Computed values

Calculations on orthorhombic Ti₂MoAlN₂ (Imm2) with PET-MAD-S 1.6 (machine-learned potential) yield an atomic volume of 12.0 Å³/atom. Calculations on rhombohedral InGaS₂ (R3m) (-3% (0001) biaxial strain) with r²SCAN+D3(BJ) yield an atomic volume of 22.8 Å³/atom.